First-principles data

crystal; case; theory; remark; transition level above valence band of amorphous InGa3Zn2O8 (+3/+2) [eV]
W on Ga's site with added H near the interface of amorphous Al2O3 on amorphous InGa3Zn2O8; 0.6 Å into the amorphous InGa3Zn2O8 from interface 1; TASK; "one site in one model; a metastable level in HSE06; the passivant doesn't stay bonded at the defect; the same calculation in HSE06 missed its lab check"; 1.42